Within DFT-PBEsol, Sn substituting for Sb (site 1 of 2) in Sc4Sb3Se in Cmmm (1 in 12) is found to have a density of states within about 0.4 eV of the Fermi level of 0.318 states/eV per atom. Within vdW-DF3-opt2, a (100)-oriented film of CaPd$_2$Sn (thickness ≈ 8 Å, indices referred to the ordered cell) is found to have a work function of 3.60 eV. A neutral Co vacancy in CoPt2Al in P4/mmm (32-atom cell, from the pure elements) was studied in PET-OMat-S (machine-learned potential), where its formation energy equals 0.32 eV. BaSr$_2$Te$_3$ in C2/c was studied in GAM (remark: doubtful), where its electron effective mass equals 0.41 m_e. A Pd-for-Cu substitution (PdCu) (site 4 of 6) in Cu$_{15}$In$_4$ in P4/mmm (6.67% Pd substitution) was studied in AM05, where its density of states within about 0.4 eV of the Fermi level equals 0.301 states/eV per atom. Within HISS, a neutral Sn-on-Bi antisite defect (SnBi) in La$_6$SnBi in P4/mmm (32-atom simulation cell) is found to have a density of states within about 0.4 eV of the Fermi level of 1.017 states/eV per atom. Within DFT (LDA), Ta$_2$NbN$_3$ in Amm2 (remark: doubtful: the average over energy may be far from the value at the Fermi level itself, and can even change the other way) is found to have a density of states within about 0.4 eV of the Fermi level of 0.113 states/eV per atom. Within DFT (LDA), NiAl$_4$(110) in I4/mmm (5.9 Å slab) is found to have a work function of 4.51 eV. W$_2$VSe$_6$ in Cm was studied in r2SCAN+D3(BJ), where its density of states within about 0.4 eV of the Fermi level equals 0.362 states/eV per atom. BaCaAs$_2$ in P$\bar{6}$m2 was studied in hybrid DFT (HSE06), where its computed smallest direct gap equals 1.123 eV and its hole mass (harmonic mean over directions) equals 0.633 m_e. Within DFT (r2SCAN), Co$_5$CuAl$_6$(010) in Cmmm (12.1 Å slab) (remark: doubtful: the run may have ended in a false, metastable or unconverged electronic or spin state) is found to have a density of states within about 0.2 eV of the Fermi level of 0.436 states/eV per atom, a spin polarisation near the Fermi level of 7.52 % and a largest spin moment on one atom of 1.042 μB. A P-for-Si substitution (PSi) (site 1 of 10) in GeSi$_{13}$C$_2$ in Cm (1 of 26 replaced) was studied in DFT-PBEsol, where its density of states within about 0.4 eV of the Fermi level equals 0.152 states/eV per atom.